* In-Zn-O in the amorphous phase (In:Zn at. ratio 1:2), O atom (bonded to 3 In and 1 Zn; 2.80 Å from the defect) at an O vacancy holding one H (charge +1; as H on metal; the missing O was bonded to 4 In; nearest metals In at 1.9 Å, In at 2.2 Å, In at 2.5 Å, Zn at 2.9 Å and In at 2.9 Å): HSE06 on r²SCAN geometries (remark: such values missed their lab check; a learned potential made the glass) ¹⁷O quadrupole coupling constant (C_Q) -3.67 MHz
* amorphous SiO2 with 4.1 OH per nm², C atom (in a molecule with no bond to the surface; bonded to 3 H and C; one of 4 alike) of intact adsorbed Si(OEt)4, coverage 0.69 per nm²: r²SCAN ΔSCF on r²SCAN+rVV10 geometries (remark: its lab check passed, but had no case like this; one small patch, and a learned potential made the glass; the surface is metastable, as it has a lower form) C 1s binding energy (referenced to the vacuum level of the adsorbate-free surface, calibrated to one measured line) 290.42 eV
* Co(CH<sub>2</sub>CHCH<sub>2</sub>)(CO)<sub>3</sub> + AlH<sub>3</sub> → CoH(CO)<sub>3</sub> + AlH<sub>2</sub>(CH<sub>2</sub>CHCH<sub>2</sub>) (gas-phase ligand exchange): ωB97X-D3(BJ) activation entropy at 298 K and 1 bar relative to the separated reactants on the singlet surface -139.4 J/(mol K), ΔZPVE from the separated reactants to the singlet TS 3.7 kJ mol⁻¹
* gaseous YH(vinyl)2, name: hydridodivinylyttrium: ωB97M-V//ωB97X-D3(BJ) weight of H-centered 1s orbitals in the vertical-ionization hole orbital 48 %, weight of C-centered 2p orbitals in the vertical-ionization hole orbital 30 %, weight of Y-centered 4d orbitals in the vertical-ionization hole orbital 11 %, RMS radius of the vertically ionized orbital 2.1 Å
* gas-phase reaction MnCp(C2Me2)(CO)2 → MnCp(CO)2 + butyne, C2Me2: 2-butyne, butyne: 2-butyne: ωB97M-V//PBE0-D3(BJ) (remark: this method missed its lab check; unsure, as CCSD(T) disagrees; a ground state's spin is unsure) BDE at 298 K 108.1 kJ mol⁻¹, Δ<sub>r</sub>G (298 K, 1 bar) 48 kJ mol⁻¹, Δ<sub>r</sub>G (500 K, 1 bar) 7 kJ mol⁻¹, Δ<sub>r</sub>G (700 K, 1 bar) -32 kJ mol⁻¹
* gas-phase reaction TiCp2H2 → TiCp2H + H: r²SCAN-D4//PBE0-D3(BJ) (remark: not checked against measurements) BDE at 298 K 228.9 kJ mol⁻¹
* TiO<sub>2</sub> glass, reaction Ti-O + NH3 → Ti-NH2 + H-O of one molecule with one Ti-O bond, reaction at the bond whose TS lies lowest of those examined: rev-vdW-DF2 on r²SCAN+rVV10 geometries (remark: barely checked against measurements; a learned potential made the glass; probably about 0.2 eV too low, to judge by coupled cluster on molecules; the search is unsure in glasses with a metal; the attacked bond doesn't fully break) activation energy E<sub>a</sub> from the lowest-energy pre-reaction state at the bond 1.10 eV
* [Sn(C<sub>6</sub>H<sub>4</sub>O<sub>2</sub>)(OH)<sub>2</sub>(H<sub>2</sub>O)<sub>2</sub>] in water, octahedral, singlet, ligand bound by 2 phenolic O; ligand, in any protonation state: catecholate: ωB97M-V/SMD//B3LYP-D4 with no outer waters Wiberg bond order from Sn to the ligand's phenolic O 0.51, tin–hydroxo Wiberg bond order (WBO) 0.63, Wiberg bond order between Sn and coordinated water 0.29
* amorphous Ga-Zn oxide (Ga:Zn = 5:1), Ga atom (with a share of the trapped electrons; neighbours O at 1.90, 1.92 and 1.93 Å; nearest metal Ga at 2.45 Å; 1.87 Å from the defect) at an O vacancy (charge 0; the missing O was bonded to 3 Ga; nearest metals Ga at 1.5 Å, Ga at 1.9 Å, Ga at 2.5 Å, Ga at 3.1 Å and Ga at 3.5 Å): r2SCAN (remark: not checked against measurements; a learned potential made the glass; with the core hole its sign may differ) Ga 1s binding energy shift in the initial-state approximation, relative to the Ga mean in the pristine film -0.06 eV, initial-state gallium 1s core-electron binding energy minus that of the same atom without the defect -0.25 eV
* isolated system of one neutral phosphorus atom and one neutral mercury atom, most stable electronic state found within the spin-unrestricted approach: scalar-relativistic r²SCAN ⟨S²⟩(R = 0.6 Å) 0.75, ⟨S²⟩(R = 0.7 Å) 0.75, ⟨S²⟩(R = 0.8 Å) 0.75, ⟨S²⟩(R = 0.9 Å) 0.76, ⟨S²⟩(R = 1 Å) 0.76, ⟨S²⟩(R = 1.1 Å) 0.76
* BN [F-43m], O on N's site, charge +1, no free-carrier scattering, 1e20 defects/cm³: PBEsol (partly with r²SCAN force constants) + T-matrix and Boltzmann transport (remark: the same calculation in r2SCAN missed its lab check on dopants that give free carriers; the defect's scattering is probably a little low) relative reduction in κ<sub>ph</sub> (300 K) 18 %, excess thermal resistivity at 300 K 0.26 m K/kW
* pristine Cu(111), ordered monolayer of the carboxylic acid C7H5F9O2 (R-COOH → RCOO* + ½ H2, R = 1H,1H,2H,2H-perfluorohexyl), coverage 2.6 molecules nm⁻², 1 per surface cell: BEEF-vdW on rev-vdW-DF2 geometries (remark: not checked against measurements) energy change per molecule on reaction of the gas with the uncoated surface (negative if energy is released) -0.73 eV, surface work function prior to functionalisation 4.99 eV